First-principles data

electron-induced cleavage of a free YI₂(OH) molecule into neutral YI₂, the OH⁺ fragment ion and 2 outgoing electrons by PBE0-D3(BJ)//ωB97X-D3(BJ) (remark: not checked against measurements) => thermochemical onset at 0 K 18.42 eV
dissociative electron ionisation of an isolated HSO₂ molecule giving neutral S(O)H, O⁺ and 2 outgoing electrons by B2GP-PLYP-D3(BJ)//ωB97X-D3(BJ) (remark: not checked against measurements) => thermochemical onset at 0 K 17.39 eV